First-principles data

According to r2SCAN+rVV10, NaTlO$_{2}$ (I$\bar{4}$2d) has a ΔH$_{f}$ of -1.1 eV/atom.